DFT results

[DFT-r2SCAN] Zr2CuN (P63/mmc), (11-20) surface: vacuum work function = 3.11 eV